First-principles data

Crystal & Space group & Theory & Remark & Elastic stiffness c11 [GPa] & Elastic stiffness c12 [GPa] & Elastic stiffness c13 [GPa] & Elastic stiffness c33 [GPa] & Elastic stiffness c44 [GPa] \\
\hline
NaBr2F & P4/mmm & PET-MAD-S 1.6 (machine-learned potential) & doubtful: the cell is unstable against strain in DFT & 52.03 & -1.71 & 7.99 & 100.9 & -4.63 \\
Ca4In2Mn2O11 & P4/mmm & PET-OMat-S (machine-learned potential) & not the ground state & 257.1 & 100.4 & 59.79 & 155.2 & -82.93 \\